Simulation summary

With r2SCAN, we obtain for orthorhombic SrKBr₃ (Cmcm, No. 63) a directionally averaged hole effective mass (harmonic mean) of 1.383 m_0.
With LDA, we obtain for CaB2F8 (C2/m) (remark: doubtful) a directionally averaged hole effective mass (harmonic mean) of 5.192 m_0.
Calculations on LaBi3In4O12 (Pm) with r2SCAN (remark: doubtful) yield a directionally averaged hole effective mass (harmonic mean) of 3.661 m_0.
With BEEF-vdW, we obtain for a freestanding sheet of orthorhombic InSbTe₃ (Pnma, No. 62) (1L) a directionally averaged hole effective mass (harmonic mean) of 0.360 m_0.
Calculations on Zr2Pt3Se10 (C2/m) with r2SCAN+rVV10 yield a directionally averaged hole effective mass (harmonic mean) of 1.129 m_0.
With PBEsol, we obtain for monoclinic Al₂Sc₂GaN₅ (C2/m, No. 12) a directionally averaged hole effective mass (harmonic mean) of 0.480 m_0.
Calculations on K2TeI3Br (Fmm2) with r2SCAN yield a directionally averaged hole effective mass (harmonic mean) of 2.604 m_0, a polycrystalline shear modulus in the Voigt-Reuss-Hill approximation of 4.81 GPa, a Hill Young's modulus E_H of 12.43 GPa, a formation energy referenced to the I4/mmm phases of K₂TeI₄ and K₂TeBr₄ of 5.260 meV per atom, a ν (Hill average) of 0.291 and a polycrystalline longitudinal sound velocity of 2.101 km/s.
With TM, we obtain for monoclinic ZnCaAs (C2/m, No. 12) a directionally averaged hole effective mass (harmonic mean) of 0.732 m_0.